DFT results

## HfZr<sub>2</sub>Ni<sub>3</sub>Al<sub>3</sub> (space group Amm2), (001) plane strained biaxially by +4.5%, remaining dimensions unchanged
GGA-PBE results
N(E) within ~0.2 eV of E<sub>F</sub>: 0.564 states/eV per atom
strain energy E<sub>s</sub>: 56.33 meV per atom
mean in-plane stress σ<sub>∥</sub> (positive = tensile): 11.44 GPa